Simulation summary

## cubic InAs (space group F-43m, cubic), beryllium-on-indium substitution, with the pure elements as reservoirs
r2SCAN+rVV10 with HSE06 band edges results
remark: not checked against measurements
defect formation energy with EF halfway between the VBM and CBM: 0.93 eV
ground-state defect charge for EF − EV = Eg/2: -1 e

## β-Ga2O3 (space group C2/m), interstitial Mo, with the pure elements as reservoirs
rev-vdW-DF2 with HSE06 band edges results
remark: a lower state may be missing; an unsure finite-size correction; not checked against measurements
defect formation energy with EF halfway between the VBM and CBM: 1.64 eV
ground-state defect charge for EF − EV = Eg/2: 4 e

## 2H-WSe2 (space group P63/mmc), Ti on W's site, with the pure elements as reservoirs
rev-vdW-DF2 with HSE06 band edges results
remark: not checked against measurements
defect formation energy with EF halfway between the VBM and CBM: -1.21 eV
ground-state defect charge for EF − EV = Eg/2: -1 e

## alpha-Al2O3 (space group R-3c), interstitial Si, with the pure elements as reservoirs
rev-vdW-DF2 with HSE06 band edges results
remark: a lower state may be missing; an unsure finite-size correction; not checked against measurements
defect formation energy with EF halfway between the VBM and CBM: 6.68 eV
ground-state defect charge for EF − EV = Eg/2: 4 e